Simulation summary

formula & system & method & remark & result \\
\hline
the reaction Al(CH3CH(CH2)CH3)F* → Al(CH3CH(CH2)CH3)* + F* on Al/Rh-terminated RhAl(110) & - & RPBE//rev-vdW-DF2 & - & activation energy (E$_a$) relative to the adsorbed reactant state 0.64 eV \\
breakup of surface-bound SiF$_3$N(CH$_3$)$_2$ into surface-bound SiF$_2$N(CH$_3$)$_2$ and F fragments on (021)-oriented, Si-terminated C49 TiSi$_2$ (crystal axes chosen so that a < c < b) & - & r²SCAN+rVV10//rev-vdW-DF2 & the same calculation in rev-vdW-DF2 missed its lab check; DFT didn't follow the whole path & activation energy (E$_a$) relative to the adsorbed reactant state 0.52 eV; energy of the activated complex relative to the reactant in the gas phase -0.04 eV \\
decomposition of surface-bound cyclo[C(C(CH)(CH$_3$))CHCHC(CH$_2$)CHCH] to adsorbed cyclo[C(C(C)(CH$_3$))CHCHC(CH$_2$)CHCH] and adsorbed H over Ru(10-11) & - & r²SCAN+rVV10//rev-vdW-DF2 & the same calculation in rev-vdW-DF2 missed its lab check & activation energy (E$_a$) relative to the adsorbed reactant state 0.38 eV \\
CH$_3$CH(ads) → CH$_2$CH(ads) + H(ads) on the Co(0001) surface & - & r²SCAN+rVV10//rev-vdW-DF2 & the same calculation in rev-vdW-DF2 missed its lab check & activation energy (E$_a$) relative to the adsorbed reactant state 0.37 eV \\
reaction HCl* → Cl* + H* on Al-terminated θ-CuAl2(001) precovered with 5.5 Cl per nm² & A = 1.46 nm² & r²SCAN+rVV10//rev-vdW-DF2 & the same calculation in rev-vdW-DF2 missed its lab check on clean surfaces' barriers; an adsorbed state may be short-lived & activation energy (E$_a$) relative to the adsorbed reactant state 0.57 eV \\
transfer of the cyclo-C(CHCH$_3$)CHCHCHCH ligand from the Rh adatom of Rh(cyclo-C(CHCH$_3$)CHCHCHCH)* to the Rh(111) surface & - & RPBE//rev-vdW-DF2 & - & activation energy (E$_a$) relative to the adsorbed reactant state 0.44 eV \\
H$_2$(ads) → 2 H(ads) on Mo(321) with 10.8 preadsorbed F atoms per nm² & A = 1.11 nm² & RPBE//rev-vdW-DF2 & - & activation energy (E$_a$) relative to the adsorbed reactant state 0.60 eV; reverse E$_a$ relative to isolated adsorbed products 0.86 eV; energy of the activated complex relative to the reactant in the gas phase 0.62 eV \\
SiCl$_2$OC(CH$_3$)(CHC(CH$_3$)(O))(ads) → SiClOC(CH$_3$)(CHC(CH$_3$)(O))(ads) + Cl(ads) on NiSi(111) (Ni/Si-terminated) & - & optB88-vdW//rev-vdW-DF2 & the same calculation in rev-vdW-DF2 missed its lab check; the surface itself rearranges & activation energy (E$_a$) relative to the adsorbed reactant state 0.68 eV \\
*CH$_3$CHCHN(CH$_2$)CH$_2$ → *CH$_2$CHCHN(CH$_2$)CH$_2$ + *H on NiSi$_2$(111) (Si-terminated) & - & r²SCAN+rVV10//rev-vdW-DF2 & the same calculation in rev-vdW-DF2 missed its lab check & activation energy (E$_a$) relative to the adsorbed reactant state 1.30 eV \\
the reaction SiF4* → SiF3* + F* on Si-terminated tetragonal WSi2(112) & - & r²SCAN+rVV10//rev-vdW-DF2 & the same calculation in rev-vdW-DF2 missed its lab check; DFT didn't follow the whole path & activation energy (E$_a$) relative to the adsorbed reactant state 0.96 eV; energy of the activated complex relative to the reactant in the gas phase 0.70 eV \\
elementary step Al(C$_2$H$_5$)Br* + * → AlBr* + C$_2$H$_5$* on Al-terminated Al$_3$Ta(110) & - & RPBE//rev-vdW-DF2 & the saddle has no imaginary mode on a rigid slab & activation energy (E$_a$) relative to the adsorbed reactant state 0.80 eV \\
elementary step CH$_3$CCHC(CH$_3$)O* → CH$_3$CCHCCH$_3$* + O* at the Al/Ir-terminated (110) surface of IrAl & - & rev-vdW-DF2 & this method missed its lab check & activation energy (E$_a$) relative to the adsorbed reactant state 0.48 eV \\
the reaction Ni(CH3CH(CH3)NCHCHNC(CH3)CH3)* → Ni* + CH3CH(CH3)NCHCHNC(CH3)CH3* on Al/Ni-terminated NiAl(110) & - & rev-vdW-DF2 & this method missed its lab check; an earlier saddle may be higher; the saddle is mainly another motion than the bond's breaking & activation energy (E$_a$) relative to the adsorbed reactant state 0.60 eV \\
reaction Al(N(CH3)2)(CH3)* → Al(N(CH3)2)* + CH3* on Al-terminated γ-TiAl(110) & - & RPBE//rev-vdW-DF2 & only an estimate, as no saddle converged & activation energy (E$_a$) relative to the adsorbed reactant state 0.89 eV \\
elementary step CH$_3$CHCH* → CH$_3$CCH* + H* at the Al/Sc-terminated (111) surface of Al$_3$Sc & - & r²SCAN+rVV10//rev-vdW-DF2 & the same calculation in rev-vdW-DF2 missed its lab check & activation energy (E$_a$) relative to the adsorbed reactant state 0.44 eV \\
reaction CH2N* → HCN* + H* on Si-terminated ZrSi2(021) (axes c < a < b) & - & r²SCAN+rVV10//rev-vdW-DF2 & the same calculation in rev-vdW-DF2 missed its lab check & activation energy (E$_a$) relative to the adsorbed reactant state 1.14 eV \\
cyclo[CH(SiCl$_2$)CHCHCHCH]* decomposition to adsorbed cyclopentadienyl and SiCl$_2$* over Ni-terminated δ-Ni$_2$Si(100) (indexed with b < a < c) & - & optB88-vdW//rev-vdW-DF2 & the same calculation in rev-vdW-DF2 missed its lab check & activation energy (E$_a$) relative to the adsorbed reactant state 1.23 eV \\
surface reaction RhF$_3$* → RhF$_2$* + F* on the Si-terminated MnP-type RhSi(011) surface (axes b < a < c) & - & r²SCAN+rVV10//rev-vdW-DF2 & the same calculation in rev-vdW-DF2 missed its lab check; a reactant or product has no intact minimum; further bonds break past the saddle & activation energy (E$_a$) relative to the adsorbed reactant state 0.10 eV \\
SiHF(ads) → SiH(ads) + F(ads) on the W(110) surface & - & rev-vdW-DF2 & this method missed its lab check & activation energy (E$_a$) relative to the adsorbed reactant state 0.81 eV \\
CH(ads) → C(ads) + H(ads) over Al-terminated RuAl (100) & - & optB88-vdW//rev-vdW-DF2 & the same calculation in rev-vdW-DF2 missed its lab check; the barrier may be too low, as DFT didn't follow the whole path & activation energy (E$_a$) relative to the adsorbed reactant state 1.48 eV \\
breakdown of NH$_2$NH already adsorbed on Hf/N-terminated HfN(100) into NH$_2$* and NH* & - & RPBE//rev-vdW-DF2 & the program warned about an electronic state & activation energy (E$_a$) relative to the adsorbed reactant state 0.64 eV \\
reaction SiN(CH3)2* → N(CH3)2* + Si* on Si-terminated hexagonal MoSi2(10-11) & - & optB88-vdW//rev-vdW-DF2 & the same calculation in rev-vdW-DF2 missed its lab check & activation energy (E$_a$) relative to the adsorbed reactant state 0.84 eV \\
the reaction NH* → H* + N* on Ir(211) & - & rev-vdW-DF2 & this method missed its lab check & activation energy (E$_a$) relative to the adsorbed reactant state 1.17 eV \\
the reaction PH2* → PH* + H* on Al/Co-terminated CoAl(110) & - & optB88-vdW//rev-vdW-DF2 & the same calculation in rev-vdW-DF2 missed its lab check & activation energy (E$_a$) relative to the adsorbed reactant state 0.30 eV \\
the reaction C2H5* → C2H4* + H* on Cu(111) & - & RPBE//rev-vdW-DF2 & - & activation energy (E$_a$) relative to the adsorbed reactant state 0.87 eV \\
the reaction CH3NH* → CH3N* + H* on N-terminated ε-TaN(10-11) & - & r²SCAN+rVV10//rev-vdW-DF2 & the same calculation in rev-vdW-DF2 missed its lab check & activation energy (E$_a$) relative to the adsorbed reactant state 0.85 eV \\
reaction SiH2I2* → SiH2I* + I* on Si-terminated PtSi(011) (axes b < a < c) precovered with 3.8 CH2CHCH2 per nm² & A = 1.58 nm² & optB88-vdW//rev-vdW-DF2 & the same calculation in rev-vdW-DF2 missed its lab check on clean surfaces' barriers; the barrier may be too high, as the path starts above the reactants' lowest state & activation energy (E$_a$) relative to the adsorbed reactant state 0.84 eV; reverse E$_a$ relative to isolated adsorbed products 1.87 eV; energy of the activated complex relative to the reactant in the gas phase 0.14 eV \\
reaction Ti(NH2)CpCl3* → Ti(NH2)CpCl2* + Cl* on N/Ti-terminated TiN(100) & - & r²SCAN+rVV10//rev-vdW-DF2 & the same calculation in rev-vdW-DF2 missed its lab check & activation energy (E$_a$) relative to the adsorbed reactant state 0.76 eV \\
the reaction acac* → CH3C(O)CHC(CH2)O* + H* on Co/Si-terminated CoSi(100) & acac: acetylacetonate & rev-vdW-DF2 & this method missed its lab check & activation energy (E$_a$) relative to the adsorbed reactant state 0.68 eV \\
the reaction cyclo[CH(Si)CHCHCHCH]* → (Cp)* + Si* on Ru/Si-terminated CsCl-type RuSi(110) & - & RPBE//rev-vdW-DF2 & - & activation energy (E$_a$) relative to the adsorbed reactant state 0.51 eV \\